Computed values

Q: What does transition-state theory on r2SCAN+rVV10 give for H2 adsorbed on a full inhibitor layer of 3-hexyne (bound by hexyne → C6H9* + ½ H2; 3.0 per nm²) on bare Pt(111) (1.67 nm² cell) (remark: this method missed its lab check on layers' densities and losses)?
A: The log10 of the attempt frequency for molecular desorption in s⁻¹ at 250 °C is 12.2, the log10 of the first-order rate constant for molecular desorption in s⁻¹ at 150 °C is 12.4, the log10 of the first-order rate constant for molecular desorption in s⁻¹ at 250 °C is 12.4, the log10 of the first-order rate constant for molecular desorption in s⁻¹ at 350 °C is 12.3 and the log10 of the first-order rate constant for molecular desorption in s⁻¹ at 450 °C is 12.3.

Task: estimate the rev-vdW-DF2//r2SCAN+rVV10 result for the reaction Y(MeCp)3 → C18H20Y* + H* (by C-H scission, on the surface's metal atoms; Y(MeCp)3 = tris(methylcyclopentadienyl)yttrium) on bare TiN(100) surface (lateral cell area: 1.16 nm²) (remark: not checked against measurements).
Answer: reaction energy to the adsorbed products, relative to the separated reactants -0.81 eV

Q: What does transition-state theory on r2SCAN+rVV10 give for the reaction Ru(tmm)(CO)3 → C7H5O3Ru* + H* (by C-H scission; Ru(tmm)(CO)3 = tricarbonyl(trimethylenemethane)ruthenium) at a full inhibitor layer of imidazole (bound by imidazole → C3H3N2* + ½ H2; 4.4 per nm²) on bare Ru(0001) (1.57 nm² cell, gas at 10 Pa) (remark: not checked against measurements; from a constrained structure, not a true saddle; the inhibitors move aside, over an unknown barrier; the top may be a constrained point on the way into the layer; with estimated vibrations)?
A: The Arrhenius activation energy of the reaction from the adsorbed state at 250 °C is 1.10 eV, the log10 of the forward prefactor in s⁻¹ at 250 °C, with the adsorbed state as the initial state is 12.5, the decadic logarithm of the rate coefficient in s⁻¹ for reaction out of the adsorbed state at 250 °C is 1.8, the decadic logarithm of the reverse reaction rate constant, k in s⁻¹, at 250 °C is 5.3 and the log10 of the probability of reaction per gas-surface collision at 250 °C is -10.7.

Q: What does transition-state theory on HSE06-D3(BJ)//r2SCAN+rVV10 give for the reaction Ru(cymene)(chd·H)* + H2 → RuH(cymene)* + chd·H2 on amorphous HfO2 with 6.7 OH/nm² after O-H* + Ru(cymene)(chd) → O-Ru(cymene)(chd·H)* (lateral cell area 1.19 nm², under 10 Pa of gas) (remark: not checked against measurements; a lower path may exist; an unconfirmed saddle; one patch of a glass that a learned potential made; with estimated vibrations)?
A: The log10(net TOF / s⁻¹) at 150 °C, without competing reactions is -10.3, the log10(net TOF / s⁻¹) at 250 °C, without competing reactions is -7.5, the log10(net TOF / s⁻¹) at 350 °C, without competing reactions is -5.6 and the log10(net TOF / s⁻¹) at 450 °C, without competing reactions is -4.5.

Task: estimate the transition-state theory on r2SCAN+rVV10 result for SiH3(NSi2H6) adsorbed on a full inhibitor layer of butanethiol (bound by BuSH → C4H9S* + ½ H2; 6.1 per nm²) on Cu(111) (clean surface) (lateral cell area 1.48 nm², under 10 Pa of gas) (remark: not checked against measurements; with estimated vibrations).
Answer: base-10 logarithm of the equilibrium fractional coverage of the intact adsorbate at 250 °C, without reactions -10.1

Q: What does HSE06-D3(BJ)//r2SCAN+rVV10 give for the reaction O-H* + HfCl4 → O-HfCl3* + HCl at a full inhibitor layer of benzoic acid (bound by PhCOOH + OH* → C7H5O2* + H2O; 3.4 per nm²), less one molecule per cell, on non-crystalline SiO2 with 4.1 surface OH groups per square nanometer (lateral cell area: 1.45 nm²) (remark: not checked against measurements; one patch of a glass that a learned potential made; the slab has a lower form)?
A: The ΔETS (vs. separated reactants) is -0.47 eV, the activation barrier from the adsorbed state is 1.15 eV, the change in transition-state energy due to the inhibitor (inhibited − uninhibited, most favorable site on each) is 0.27 eV, the reaction energy to the adsorbed products, relative to the separated reactants is -0.48 eV and the reaction energy between isolated reactants and isolated products is -0.73 eV.

Q: What does r2SCAN+rVV10 give for the reaction C3H7O* + H2 → iPrOH + H* at a full inhibitor layer of isopropanol (bound by iPrOH → C3H7O* + ½ H2; 4.0 per nm²) on bare W(110) (1.48 nm² cell) (remark: this method missed its lab check on layers' densities and losses)?
A: The reaction energy to the adsorbed products, relative to the separated reactants is 0.14 eV, the reaction energy between isolated reactants and isolated products is 0.72 eV and the desorption energy of the gaseous by-product is 0.57 eV.

Q: What does transition-state theory on r2SCAN+rVV10 give for the reaction RuO4 → RuO3* + O* (opening one of the surface's Si-Si bonds, with one of its O inserted into a bond of the surface) on Si(100)-(2×1) with Cl-Si-Si-Cl surface dimers (one Cl per dimer atom) (lateral cell area 1.18 nm², under 10 Pa of gas) (remark: this method missed its lab check on sticking probabilities; a higher saddle may lie on the way; a lower, reacted state exists; a structure isn't fully relaxed; other bonds change too; the product isn't quite the equation's)?
A: The log10(net TOF / s⁻¹) at 150 °C, without competing reactions is 4.3, the log10(net TOF / s⁻¹) at 250 °C, without competing reactions is 4.3, the log10(net TOF / s⁻¹) at 350 °C, without competing reactions is 4.2 and the log10(net TOF / s⁻¹) at 450 °C, without competing reactions is 4.2.

Q: What does HSE06-D3(BJ)//r2SCAN+rVV10 give for the reaction MoO2(acac)* + H2 → MoHO(OH)(acac)* on amorphous MoO3 with 4.1 OH per nm² (a model of molybdenum's native oxide), carrying the product of O-H* + MoO2(acac)2 → O-MoO2(acac)* + Hacac (lateral cell area: 1.46 nm²) (remark: not checked against measurements; one patch of a glass that a learned potential made; the precursor's own reaction is doubtful)?
A: The ΔETS (vs. separated reactants) is 1.60 eV and the reaction energy to the adsorbed products, relative to the separated reactants is 0.47 eV.